First-principles data

the (010) α-OsP4 surface in P2_1/c (thickness t = 14.0 Å) was studied in r2SCAN+SOC, where its electron affinity equals 4.95 eV.

Within PBEsol, the (110) LaInOSe2 surface in Aem2 (thickness t = 5.3 Å) is found to have an electron affinity of 3.53 eV.

The (100) surface of AgBiSTe in P4/nmm (4.7 Å film) was studied in PBEsol, where its electron affinity equals 4.31 eV.

An ultrathin sheet of AsSeCl in P6_3mc (2 monolayers) was studied in mTASK (remark: doubtful), where its electron affinity equals 6.13 eV.